Computed values

C<sub>6</sub>H<sub>6</sub>Cl<sub>6</sub>FeO<sub>9</sub>Ru<sub>2</sub> in P-1, No. 2, at 1.5 GPa by rVV10 -> magnetization M 0.13 Bohr magnetons per atom